Within DFT (r2SCAN), Ta4W18SbP in P4mm is found to have a net magnetic moment μ of 0.00 μB per atom.
B9C2N9 in #8 was studied in hybrid DFT (HSE06), where its theoretical electronic band gap equals 2.69 eV.
Within r2SCAN+rVV10, In3AsS3 in #166 is found to have a formation enthalpy of -0.62 eV per atom.
ZnPd4RhI in #123 was studied in DFT (r2SCAN), where its density ρ equals 9.89 g cm⁻³, its cohesive energy per atom equals 3.63 eV per atom and its electronic density of states at the Fermi level N(EF) equals 0.526 per eV per atom.